{"compound": "Xe(100) [Fm-3m] grown on Ag2BaSnS4(001) [I222]", "method": "r2SCAN+rVV10", "separation work [J m⁻²]": 0.127, "shortest nearest-neighbour distance across the interface [Å]": 3.87, "interface dipole [eV]": -0.172}
{"compound": "Bi2O2Se(103) [I4/mmm]/BaSe3(100) [P-421m]", "method": "r2SCAN+rVV10 with HSE06 band edges", "VBM of Bi2O2Se relative to BaSe3 [eV]": -0.0824, "CBM of Bi2O2Se relative to BaSe3 [eV]": -0.992}
{"compound": "R-3m SrSn2As2(0001) on P63/mmc InSe(0001)", "method": "r2SCAN+rVV10", "remark": "this method failed a lab check: work of separation", "separation work [J m⁻²]": 0.296}
{"compound": "BiBrTe/ZrS3 vdW heterojunction", "method": "HSE06 with r2SCAN's spin-orbit shift", "theoretical E_g(ZrS3) [eV]": 2.01, "theoretical E_g(BiBrTe) [eV]": 1.41}
{"compound": "BaAgP(10-12) [P63/mmc]/As2Se3(010) [P21/c]", "method": "r2SCAN+rVV10 with HSE06 band edges", "VBM of BaAgP relative to As2Se3 [eV]": 0.784, "CBM of BaAgP relative to As2Se3 [eV]": -0.446}
{"compound": "1L MoS2 supported on TaSe2", "method": "r2SCAN+rVV10", "unrelaxed work of adhesion [J m⁻²]": 0.301, "sheet-to-surface distance [Å]": 3.37, "work function Φ of the contact [eV]": 5.62, "vacuum level shift on adding the 2D layer [eV]": -0.0662}
{"compound": "Ti2InN(0001) [P63/mmc] grown on Ba3SnO(100) [Pm-3m], lattice match 3", "method": "r2SCAN+rVV10", "separation work [J m⁻²]": 1.98, "shortest nearest-neighbour distance across the interface [Å]": 2.69, "work function of Ti2InN minus that of Ba3SnO [eV]": 1.82}
{"compound": "ScPtSb(110) [F-43m] grown on KBr(100) [Fm-3m]", "method": "r2SCAN+rVV10", "separation work [J m⁻²]": 0.397, "shortest nearest-neighbour distance across the interface [Å]": 2.82, "interface dipole [eV]": 1.72}